DFT results

compound & system & method & remark & spin-up minus spin-down electron count in the atom's Voronoi cell [electrons] \\
\hline
hafnon (hafnium(IV) silicate) & nearest-neighbor H_i–B_Si pair, charge -1, spin 1/2, about C1 symmetry, nucleus: Si with 4 O at 1.65 to 1.69 Å, 2.49 Å from the atom with the most spin & PBEsol on HSE06 geometries & this charge is never the stable one & 0.137 \\